Calculations on a Zn atom (bonded to 4 O; 3.73 Å from the defect) at an O vacancy holding one H (charge +1; as H on metal; the missing O was bonded to 4 Zn; nearest metals Zn at 1.9 Å, Zn at 2.0 Å, Zn at 2.0 Å, Zn at 2.6 Å and In at 3.0 Å) in amorphous In-Zn oxide (In:Zn = 1:5) with DFT-r2SCAN (remark: such values missed their lab check; a learned potential made the glass) yield a QCC C_Q for Zn-67 of 15.5 MHz and an EFG asymmetry parameter η of 0.82. With DFT-r2SCAN, we obtain for a Zn atom (bonded to 4 O at 1.94 to 2.05 Å) in amorphous gallium zinc oxide with an atomic Ga:Zn ratio of 1:2 (quenched structure 7, no defects) (remark: such values missed their lab check; a learned potential made the glass) a QCC C_Q for Zn-67 of -16.5 MHz and an EFG asymmetry parameter η of 0.23.